First-principles data

## clean Mo(110) vs. amorphous SiO2 with 4.1 OH/nm², initial uptake of MoO2Br2 after the inhibitor acetylacetone (enol) (100 Pa; a full layer wherever it stays), at 10 Pa precursor
transition-state theory on optB88-vdW//r2SCAN+rVV10 (no better than guessing on published processes) results
remark: r2SCAN+rVV10 missed its lab check on sticking probabilities; first steps on ideal surfaces, not a film's selectivity; one patch of a glass that a learned potential made; the limits are for a further step that takes 1 s or no time; the slab has a lower form; this approach missed its lab check on selectivity; uptake on Mo(110) is rough
lower bound on the orders of magnitude by which uptake is faster on Mo(110) than on SiO2 at 250 °C: -7.8
lower bound on the orders of magnitude by which uptake is faster on Mo(110) than on SiO2 at 400 °C: -9.0
lower bound on the orders of magnitude by which uptake is faster on Mo(110) than on SiO2 at 550 °C: -9.8
upper end of the range of log10(rate on Mo(110) / rate on SiO2) for uptake at 250 °C: 0.4
upper end of the range of log10(rate on Mo(110) / rate on SiO2) for uptake at 400 °C: 0.3
upper end of the range of log10(rate on Mo(110) / rate on SiO2) for uptake at 550 °C: 0.3